First-principles data

With ωB97M-V//ωB97X-D3(BJ), we obtain for the reactant complex (RC) of the protolysis HfI$_{4}$(g) + H$_{2}$O$_{2}$(g) → Hf(OOH)I$_{3}$(g) + HI(g) (singlet) (remark: not checked against measurements) an enthalpy at 298 K relative to the separated reactants of -59.2 kJ/mol. With r2SCAN-D4//ωB97X-D3(BJ), we obtain for the product complex for the gas-phase ligand-exchange reaction RuOF$_{4}$ + TiCl$_{4}$ → RuOClF$_{3}$ + TiCl$_{3}$F (singlet) (remark: not checked against measurements) an enthalpy at 298 K relative to the separated reactants of -74.4 kJ/mol.